* CoNiP₂ (space group P4/mmm): PBEsol DOS near EF (about ±0.2 eV) 0.623 states/eV per atom, mean Fermi speed 3.978 10⁵ m/s
* HfZr₂O₆ (space group P-3m1): PBEsol calculated lowest direct band-gap energy E_dir 3.687 eV
* antiperovskite La3AlN (space group Pm-3m): PBEsol DOS near EF (about ±0.2 eV) 0.522 states/eV per atom, Voigt–Reuss–Hill shear modulus 45.39 GPa, VRH Young's modulus 112.5 GPa, elastic stiffness constant C11 146.5 GPa, elastic stiffness constant C12 34.39 GPa, elastic stiffness constant C44 39.39 GPa
* ordered Ga₀.₁₂₅Al₀.₈₇₅P (space group Pm), +2% [010] uniaxial strain, lateral dimensions fixed: r2SCAN (remark: without LO-TO splitting) highest Γ-point phonon frequency 428 cm^-1